Calculations on a neutral Au vacancy defect (site 3 of 3) in Y₂Au₄ZnGa₃ in P4̄m2 (30-atom host supercell, chemical potentials taken from the elemental phases) with BEEF-vdW (remark: doubtful: it includes the strain energy of another functional's geometry) yield a formation enthalpy of 0.33 eV. Calculations on a neutral Sb vacancy defect in LaYSbO₂ in I4mm (25-atom host supercell, chemical potentials taken from the elemental phases) with rev-vdW-DF2 (remark: doubtful: it includes the strain energy of another functional's geometry) yield a formation enthalpy of 1.46 eV.